First-principles data

vdW-DF2 predicts that the (010) surface of TaNbCo2 in P21/m (5.9 Å film) has a WF of 4.12 eV.
TM gives the neutral point defect $\mathrm{Fe_{Cu}}$ in cubic FePt$_{6}$Cu in Fm-3m (32-atom simulation cell) (remark: not the ground state) a mean density of states in a window of roughly ±0.4 eV centred on E$_{F}$ of 0.886 states/eV per atom, a spin polarisation near the Fermi level of -16.65 % and a highest spin moment of any atom of 3.338 μ_B.
DD-r2SCANH predicts that the point defect $\mathrm{C_{N}}$ (site 4 of 5) in monoclinic ScAl$_{4}$N$_{5}$ in Cm (on 1 of 15 sublattice sites) has a theoretical E$_{LUMO}$ − E$_{HOMO}$ of 3.032 eV, a cell spin magnetic moment of 1 μ_B and a highest spin moment of any atom of 0.525 μ_B.
PBEsol gives tetragonal Ca$_{2}$NiAgC in P4/mmm an E$_{form}$ of -0.16 eV per atom.
PBEsol gives the (100) Pb2HfRuO6 surface in I4/m (5.6-Å-thick slab) a net magnetization of 0.00 μB/atom.
N12 predicts that hexagonal Nb$_{4}$ZnSnC$_{2}$ in P-6m2 has a theoretical VBM–CBM gap of 0.00 eV.
HSE06 predicts that the point defect $\mathrm{Si_{In}}$ in orthorhombic InAlBP$_{3}$ in Pmn2$_{1}$ (on 1 of 4 sublattice sites) has a theoretical largest E$_{g}$ near the Fermi energy of 0.489 eV and a theoretical E$_{LUMO}$ − E$_{HOMO}$ of 0.000 eV.
r²SCAN gives the neutral point defect $\mathrm{Ga_{i}}$ in tetragonal Ba$_{2}$Pd$_{4}$Zn$_{3}$Ga in P-4m2 (30-atom simulation cell) a mean density of states in a window of roughly ±0.4 eV centred on E$_{F}$ of 0.431 states/eV per atom.